Compound	Space group	System	Method	Result
IrRh(001) surface	Pmmn	film 10.8 angstroms in thickness	DFT (PBEsol)	DOS near EF (about ±0.2 eV) 1.262 states/eV per atom
BiSbAsP	P1	-	DFT (r2SCAN)	mean bond length at the P site for 6-fold coordination 3.003 Å
MgZn₂S₃(100) surface	I4̄m2	film 7.7 angstroms in thickness	AM05	electron affinity 3.2 eV
Sn₂STe	Pmc2₁	Sb(Te) center, 1/8 substitution	DFT (r2SCAN)	cell length a 4.149 Å; b 4.824 Å; lattice parameter c 11.90 Å; average distance from the dopant site to its 6 nearest neighbors 3.110 Å; relative change in volume per atom -0.721 %